First-principles data

PBEsol gives Al4As3Bi in Amm2, No. 38 an isotropic shear modulus μ (Hill approximation) of 33.75 GPa, an isotropic Young's modulus in the Voigt–Reuss–Hill (VRH) scheme of 85.75 GPa, a Poisson's ratio (Voigt–Reuss–Hill average) of 0.271, a longitudinal sound speed in the polycrystalline material of 4.875 km s⁻¹ and a v_t (polycrystal) of 2.734 km s⁻¹.
PET-OMat-S (machine-learned potential) gives Al2Co3W in P4/mmm, No. 123 an isotropic shear modulus μ (Hill approximation) of 120.8 GPa, an isotropic Young's modulus in the Voigt–Reuss–Hill (VRH) scheme of 302.5 GPa, a second-order elastic constant C11 of 354.9 GPa, a second-order elastic constant C12 of 121.3 GPa, a second-order elastic constant C13 of 147.7 GPa and a second-order elastic constant C33 of 288.4 GPa.
MACE-MPA-0 (machine-learned potential) predicts that In2AlMg in I-4m2, No. 119 has an isotropic shear modulus μ (Hill approximation) of 9.32 GPa, an isotropic Young's modulus in the Voigt–Reuss–Hill (VRH) scheme of 26.13 GPa, a second-order elastic constant C11 of 52.74 GPa, a second-order elastic constant C12 of 37.25 GPa, a second-order elastic constant C13 of 38.09 GPa and a second-order elastic constant C33 of 67.60 GPa.
SevenNet-l3i5 (machine-learned potential) gives Mg2Si2PAs3 in C2 an isotropic shear modulus μ (Hill approximation) of 22.86 GPa, an isotropic Young's modulus in the Voigt–Reuss–Hill (VRH) scheme of 61.20 GPa, a Poisson's ratio (Voigt–Reuss–Hill average) of 0.339, a longitudinal sound speed in the polycrystalline material of 5.403 km s⁻¹, a v_t (polycrystal) of 2.669 km s⁻¹ and a Debye temperature (elastic) of 312.2 K.
SevenNet-0 (machine-learned potential) predicts that Mg4CuAg3Al4 in P2/m has an isotropic shear modulus μ (Hill approximation) of 21.39 GPa, an isotropic Young's modulus in the Voigt–Reuss–Hill (VRH) scheme of 58.33 GPa, a largest normal-mode wavenumber at the simulation cell's Brillouin-zone center of 416.0 cm⁻¹, an enthalpy of mixing ΔH_mix from the Imma end members MgCuAl and MgAgAl of 0.987 meV per atom, a Poisson's ratio (Voigt–Reuss–Hill average) of 0.363 and a longitudinal sound speed in the polycrystalline material of 4.669 km s⁻¹.
PET-OMAD-S (machine-learned potential) predicts that ordered Ta0.5Nb0.5W in Pm, No. 6 has an isotropic shear modulus μ (Hill approximation) of 67.77 GPa, an isotropic Young's modulus in the Voigt–Reuss–Hill (VRH) scheme of 184.6 GPa, a Poisson's ratio (Voigt–Reuss–Hill average) of 0.362, a longitudinal sound speed in the polycrystalline material of 4.413 km s⁻¹, a v_t (polycrystal) of 2.051 km s⁻¹ and a Debye temperature (elastic) of 269.9 K.
SevenNet-0 (machine-learned potential) predicts that CdZnBeTe3 in Cc, No. 9 has an isotropic shear modulus μ (Hill approximation) of 13.31 GPa, an isotropic Young's modulus in the Voigt–Reuss–Hill (VRH) scheme of 36.21 GPa, a largest normal-mode wavenumber at the simulation cell's Brillouin-zone center of 419.7 cm⁻¹, an enthalpy of mixing ΔH_mix from the Cc end members BeCd2Te3 and BeZn2Te3 of 1.651 meV per atom, a Poisson's ratio (Voigt–Reuss–Hill average) of 0.360 and a longitudinal sound speed in the polycrystalline material of 3.346 km s⁻¹.
PET-OMAD-S (machine-learned potential) gives TaNb3Au6 in Amm2 an isotropic shear modulus μ (Hill approximation) of 54.76 GPa, an isotropic Young's modulus in the Voigt–Reuss–Hill (VRH) scheme of 148.9 GPa, a largest normal-mode wavenumber at the simulation cell's Brillouin-zone center of 194.8 cm⁻¹, an enthalpy of mixing ΔH_mix from the I4/mmm end members Nb2Au3 and Ta2Au3 of -1.529 meV per atom, a Poisson's ratio (Voigt–Reuss–Hill average) of 0.360 and a longitudinal sound speed in the polycrystalline material of 3.940 km s⁻¹.